| crystal | system | method | remark | result |
|---|---|---|---|---|
| a-In–Ga–Zn–O with cation ratio In:Ga:Zn = 5:1:3 | Zn atom (bonded to 4 O at 1.94 to 2.08 Å), quenched sample no. 5, free of defects | r2SCAN meta-GGA | such values missed their lab check; a learned potential made the glass | electric quadrupole interaction constant C_Q(⁶⁷Zn) 40.6 MHz; electric field gradient asymmetry parameter 0.14 |
| amorphous In-Zn oxide (In:Zn = 1:2) | Zn atom (bonded to 5 O; 3.71 Å from the defect) at interstitial H (charge -1; as H on metal; nearest metals Zn at 1.6 Å, In at 1.8 Å, Zn at 2.3 Å, Zn at 3.3 Å and In at 3.4 Å) | LAK on r2SCAN geometries | such values missed their lab check; a learned potential made the glass; usually not the lowest form at this charge; the sign means little, as η is near 1 | electric quadrupole interaction constant C_Q(⁶⁷Zn) -25.2 MHz |
| amorphous Ga-Zn oxide (Ga:Zn = 2:1) | Zn atom (neighbours O at 1.89, 1.91 and 1.92 Å; nearest metal Zn at 3.05 Å; 2.2 Å from the defect) at an O vacancy (charge +2; the missing O was bonded to 2 Ga and 1 Zn; nearest metals Zn at 2.2 Å, Ga at 2.7 Å, Ga at 3.3 Å, Ga at 3.5 Å and Zn at 3.5 Å) | HSE06 on r2SCAN geometries | such values missed their lab check; a learned potential made the glass | electric quadrupole interaction constant C_Q(⁶⁷Zn) 47.9 MHz; electric field gradient asymmetry parameter 0.15 |
| amorphous gallium-zinc oxide (5:1 Ga:Zn) | Zn atom (bonded to 4 O at 1.91 to 2.03 Å), quenched sample no. 5, free of defects | HSE06 on r2SCAN geometries | such values missed their lab check; a learned potential made the glass | electric quadrupole interaction constant C_Q(⁶⁷Zn) -19.3 MHz |
| a-In–Ga–Zn–O with cation ratio In:Ga:Zn = 1:1:4 | Zn atom (bonded to 5 O at 1.91 to 2.46 Å), quenched sample no. 6, free of defects | r2SCAN meta-GGA | such values missed their lab check; a learned potential made the glass | electric quadrupole interaction constant C_Q(⁶⁷Zn) 21.1 MHz; electric field gradient asymmetry parameter 0.58 |
| amorphous gallium-zinc oxide (1:5 Ga:Zn) | Zn atom (bonded to 4 O; 3.64 Å from the defect) at interstitial H (charge -1; as H on metal; nearest metals Zn at 1.6 Å, Zn at 1.8 Å, Zn at 3.0 Å, Zn at 3.0 Å and Zn at 3.2 Å) | HSE06 on r2SCAN geometries | such values missed their lab check; a learned potential made the glass; usually not the lowest form at this charge | electric quadrupole interaction constant C_Q(⁶⁷Zn) 6.4 MHz |
| a-In–Ga–Zn–O with cation ratio In:Ga:Zn = 1:3:6 | Zn atom (bonded to 3 O; to 4 O without the defect; 1.72 Å from the defect) at an O vacancy with one H 2.9 Å away (charge -1; as H on metal; the missing O was bonded to 1 Ga and 3 Zn; the metals nearest to the vacant site are Zn at 1.7 Å, Ga at 1.7 Å, Zn at 1.7 Å, Zn at 2.6 Å and Zn at 2.9 Å) | LAK on r2SCAN geometries | such values missed their lab check; a learned potential made the glass; metals trap two of the electrons, and in HSE06 such forms are almost never as stable as charge +1 | electric quadrupole interaction constant C_Q(⁶⁷Zn) 14.5 MHz |
| amorphous indium-zinc oxide (1:3 In:Zn) | Zn atom (bonded to 4 O; 3.19 Å from the defect) at an O vacancy holding one H (charge +1; as H on metal; the missing O was bonded to 2 In and 2 Zn; nearest metals Zn at 1.9 Å, Zn at 2.2 Å, In at 2.4 Å, In at 2.4 Å and Zn at 3.1 Å) | HSE06 on r2SCAN geometries | such values missed their lab check; a learned potential made the glass | electric quadrupole interaction constant C_Q(⁶⁷Zn) 22.6 MHz |
| a-In–Ga–Zn–O with cation ratio In:Ga:Zn = 2:1:2 | Zn atom (bonded to 4 O at 1.89 to 2.05 Å), quenched sample no. 6, free of defects | HSE06 on r2SCAN geometries | such values missed their lab check; a learned potential made the glass | electric quadrupole interaction constant C_Q(⁶⁷Zn) -26.8 MHz |
| amorphous In-Zn oxide (In:Zn = 2:1) | Zn atom (bonded to 4 O at 1.95 to 2.05 Å), defect-free, quenched sample 5 | r2SCAN meta-GGA | such values missed their lab check; a learned potential made the glass | electric quadrupole interaction constant C_Q(⁶⁷Zn) 12.8 MHz; electric field gradient asymmetry parameter 0.84 |
| a-In–Ga–Zn–O with cation ratio In:Ga:Zn = 2:1:3 | Zn atom (bonded to 4 O at 1.95 to 2.13 Å), quenched sample no. 5, free of defects | r2SCAN meta-GGA | such values missed their lab check; a learned potential made the glass | electric quadrupole interaction constant C_Q(⁶⁷Zn) 21.8 MHz; electric field gradient asymmetry parameter 0.82 |
| amorphous Ga-Zn oxide (Ga:Zn = 1:2) | Zn atom (bonded to 4 O; 3.74 Å from the defect) at an O vacancy (charge 0; the missing O was bonded to 1 Ga and 2 Zn; nearest metals Ga at 1.5 Å, Zn at 1.5 Å, Zn at 2.1 Å, Ga at 3.2 Å and Zn at 3.4 Å) | r2SCAN meta-GGA | such values missed their lab check; a learned potential made the glass | electric quadrupole interaction constant C_Q(⁶⁷Zn) 28.9 MHz; electric field gradient asymmetry parameter 0.36 |